compound & system & theory & remark & I$_{IR}$ per cell (E ⊥ surface) [km/mol] \\
\hline
(0001)-oriented β-Si$_{3}$N$_{4}$ with 6.0 NH$_{2}$ and 6.0 NH surface species per nm² & band of the N-H stretch of weakly hydrogen-bonded NH bonded to two Si (one mode per cell) at the reacting site after the step N-H* + HfCl4 → N-HfCl3* + HCl, lateral cell size 1.5 nm² & rev-vdW-DF2 & not checked against measurements; the product may have lower forms & 12 \\
(101) surface of α-cristobalite SiO$_{2}$ with 4.9 Q³ silanols/nm² & band of the umbrella of CH3 bonded to Si (3 modes per cell) at the reacting site before the step O-SiMe3* + ZrCl4 → O-ZrCl3* + SiMe3Cl (earlier: SiMe3(NMe2) binds at O-H and loses NMe2 as HNMe2), lateral cell size 1.6 nm² & rev-vdW-DF2 & not checked against measurements & 17 \\
Si(110) slab with H atoms on the remaining surface sites & band of the Si-H stretch of SiH bonded to Ge and two Si (one mode per cell) beside the reacting site before the step SiH2Cl2(g) → SiHCl2* + H* (at two bonded surface atoms (bare Ge and bare Ge)), lateral cell size 1.3 nm² & r2SCAN+rVV10 & not checked against measurements & 7.6 \\